Q: What does DFT (r2SCAN) give for L21 Rh2CuSn?
A: The electrical resistivity at 300 K is 5 μΩ cm.

Q: What does DFT (r2SCAN) give for La2RhSn4 (space group Amm2)?
A: The electrical resistivity at 300 K is 82 μΩ cm.

Q: What does DFT (r2SCAN) give for intermetallic ScMgRhPt (space group P4/nmm, #129)?
A: The electrical resistivity at 300 K is 8 μΩ cm.

Q: What does DFT (PBEsol) give for the lutetium copper germanide LuCuGe (space group P6_3mc, #186)?
A: The electrical resistivity at 300 K is 22 μΩ cm.

Q: What does DFT (r2SCAN) give for the calcium gallium nitride CaGaN (space group P4/nmm, #129)?
A: The electrical resistivity at 300 K is 14 μΩ cm.

Task: estimate the DFT (PBEsol) result for the sodium ruthenium phosphide NaRuP (space group P4/nmm, #129).
Answer: electrical resistivity at 300 K 17 μΩ cm

Task: estimate the DFT (PBEsol) result for intermetallic YZnAl (space group P-3m1, #164).
Answer: electrical resistivity at 300 K 43 μΩ cm

Task: estimate the DFT (r2SCAN) result for LuPd2Au (space group P4/mmm).
Answer: electrical resistivity at 300 K 10 μΩ cm

Q: What does DFT (r2SCAN) give for intermetallic LiMg4In (space group Amm2, #38)?
A: The electrical resistivity at 300 K is 8 μΩ cm.

Task: estimate the DFT (r2SCAN) result for CeRuPN (space group P4/nmm, #129).
Answer: electrical resistivity at 300 K 36 μΩ cm

Q: What does DFT (r2SCAN) give for Y2Ni2Sn (space group Immm)?
A: The electrical resistivity at 300 K is 37 μΩ cm.

Task: estimate the DFT (PBEsol) result for intermetallic LaNi3Rh2 (space group Cmmm, #65).
Answer: electrical resistivity at 300 K 25 μΩ cm

Q: What does DFT (r2SCAN) give for the nickel aluminum silicide Ni2AlSi (space group Fm-3m, #225)?
A: The electrical resistivity at 300 K is 10 μΩ cm.

Task: estimate the DFT (r2SCAN) result for NbZn2Ga (space group P4/mmm).
Answer: electrical resistivity at 300 K 7 μΩ cm

Q: What does DFT (r2SCAN) give for the titanium beryllium silicide TiBeSi (space group P-6m2, #187)?
A: The electrical resistivity at 300 K is 13 μΩ cm.

Q: What does DFT (r2SCAN) give for Ti3Ir2PdGa3 (space group P-62m)?
A: The electrical resistivity at 300 K is 164 μΩ cm.

Q: What does DFT (r2SCAN) give for intermetallic Nb3Re (space group P4/mmm, #123)?
A: The electrical resistivity at 300 K is 6 μΩ cm.

Task: estimate the DFT (PBEsol) result for ThCr2Si2-type ScCo2Si2.
Answer: electrical resistivity at 300 K 16 μΩ cm

Task: estimate the DFT (PBEsol) result for the potassium cadmium tin phosphide K2Cd2SnP (space group P4mm, #99).
Answer: electrical resistivity at 300 K 33 μΩ cm

Task: estimate the DFT (PBEsol) result for intermetallic LuScIr2 (space group Fm-3m, #225).
Answer: electrical resistivity at 300 K 4 μΩ cm

Task: estimate the DFT (r2SCAN) result for ScTiH3 (space group R3m).
Answer: electrical resistivity at 300 K 44 μΩ cm

Q: What does DFT (PBEsol) give for intermetallic Li3In (space group P4/mmm, #123)?
A: The electrical resistivity at 300 K is 17 μΩ cm.

Task: estimate the DFT (PBEsol) result for intermetallic YZnGa (space group P6_3mc, #186).
Answer: electrical resistivity at 300 K 18 μΩ cm

Task: estimate the DFT (r2SCAN) result for SrNiAsH2 (space group P-6m2, #187).
Answer: electrical resistivity at 300 K 21 μΩ cm